{"formula": "AlN", "sg": "P6₃mc", "case": "periodically ordered alloy containing 1 P_N per 8 N lattice sites, wurtzite, charge-neutral Al₈N₇P supercell, space group P3m1, uniaxial tension along [0001], other stress components relaxed", "xc": "DFT (r2SCAN)", "separation of the aluminum–nitrogen neighbours most extended by the load at 11.2% applied tensile strain [Å]": 2.262, "separation of the aluminum–nitrogen neighbours most extended by the load at 11.9% applied tensile strain [Å]": 2.365, "separation of the aluminum–nitrogen neighbours most extended by the load at 12.5% applied tensile strain [Å]": 2.472}